r2SCAN+rVV10 gives the ligand transfer O* + COF2 → O-COF* + F*, which hands F to a top Hf atom (originally bonded to 5 O) on clean amorphous HfO$_2$ surface (1.19 nm² slab cell) (remark: not checked against measurements; one patch of a glass that a learned potential made) a reaction barrier with respect to the adsorbed reactant of 0.03 eV, an E$_{TS}$ relative to the separated reactants of -2.19 eV and a transition-state energy relative to the final state, E$_{TS}$ − E$_{FS}$ of 1.11 eV.

optB88-vdW//rev-vdW-DF2 predicts that SiH$_2$ adsorbed on the Mo(111) surface (remark: the same calculation in rev-vdW-DF2 missed its lab check) has an energy of formation from SiH$_4$(g) and H$_2$(g) of -2.04 eV.

r2SCAN+rVV10 predicts that trisilylamine adsorbed on Ge(100)-(2×1), with one H on each dimer atom (molecular adsorption, coverage 0.78 nm⁻²) (remark: not checked against measurements) has an adsorption energy E$_{ads}$ (negative = exothermic) of -0.44 eV.

r2SCAN on r2SCAN+rVV10 geometries gives paired Al_Hf and V_O at the 180° DW on (010) in o-HfO$_2$ (Pca2_1) (with the tetragonal pattern reversed and the polar layers in register, which is locally Pbca, charge +1, defect at (0, 0, 0) and (0.25, -0.25, -0.25) of the non-polar parent's cell, 3-fold O site, one defect per 53 Å² of wall, wall moving with oxygen staying in its cation tetrahedron) (remark: not checked against measurements; uncorrected for its images' field, which can attract the wall) a ΔE‡ of the domain-wall step through the defect, easier direction of 0.907 eV, a barrier to the wall stepping through the defect in the less favorable direction of 1.134 eV, an E$_a$ for domain-wall motion past the defect (overall, easy direction) of 2.063 eV and a maximum cumulative energy rise as the domain wall passes the defect, harder direction of 2.406 eV.

r2SCAN+rVV10 gives the reaction Hf* + 4 F* + 3 SiBr4(g) → Hf vacancy + HfFBr3(g) + 3 SiFBr3(g) at a top Hf atom (originally bonded to 6 F) on HfF$_4$ in the amorphous phase (1.39 nm² slab cell) (remark: this method missed its lab check on which materials etch; one site of one small amorphous model) an overall reaction energy per atom removed of 1.91 eV.

HISS gives fluorine substituting for oxygen in amorphous indium gallium zinc oxide (In:Ga:Zn = 2:3:1) (on the oxygen site formerly bound to gallium at 1.86 Å, zinc at 2.05 Å and indium at 2.10 and 2.30 Å) (remark: a learned potential made the glass; not checked against measurements; one site in one model) a ΔE for filling V_O with ½F$_2$ (q = 0 → +1, E$_F$ = E$_{CBM}$, negative if favorable) of -4.14 eV and a ΔE for filling V_O with ½F$_2$ (q = +2 → +1, E$_F$ = E$_{CBM}$, negative if favorable) of -4.06 eV.

a collision-limit estimate on r2SCAN-D4//PBE0-D3(BJ) gives the gas-phase reaction Sn(dmamp)2 → Sn(dmamp) + dmamp (dmamp: 1-dimethylamino-2-methyl-2-propoxo) (remark: not checked against measurements) an upper bound on log10(k∞/s⁻¹) at 200 °C of -16.9, an upper bound on log10(k∞/s⁻¹) at 300 °C of -10.2 and an upper bound on log10(k∞/s⁻¹) at 400 °C of -5.4.

HSE06 on r2SCAN geometries predicts that an O atom (bonded to 2 In and 1 Ga; 3.18 Å from the defect) at an O vacancy (charge +2; the missing O was bonded to 3 In; nearest metals In at 2.3 Å, In at 2.5 Å, In at 2.7 Å, Ga at 3.3 Å and Ga at 3.9 Å) in amorphous oxide with a metal composition of In:Ga:Zn = 1:2:1 (remark: such values missed their lab check; a learned potential made the glass) has a ¹⁷O quadrupolar coupling constant C_Q of 5.56 MHz.